Calculated properties

With PET-OMAD-S (machine-learned potential), we obtain for HgCd₂S₂Se (space group I4̄m2) a bulk elastic modulus of 56 GPa.
With r2SCAN, we obtain for InGaAl3Sb5 (space group Imm2) a bulk elastic modulus of 53 GPa.
With PET-OMAD-S (machine-learned potential), we obtain for Au2In3Sn (space group R3m) a bulk elastic modulus of 68 GPa.
Calculations on Rb₂NaLiSe₂ (rubidium sodium lithium selenide) (space group P4̄m2) with PBEsol yield a bulk elastic modulus of 23 GPa.
With rVV10, we obtain for ZrHf2S3Se3 (space group P3m1) a bulk elastic modulus of 38 GPa.
Calculations on TaRu₂Co intermetallic (space group P4/mmm) with PET-OMat-S (machine-learned potential) yield a bulk elastic modulus of 244 GPa.
With PBEsol, we obtain for Cr3Si-type Nb₃Pt a bulk elastic modulus of 225 GPa.
With PET-OMat-S (machine-learned potential), we obtain for Nb₄Pt intermetallic (space group R3̄m) a bulk elastic modulus of 187 GPa.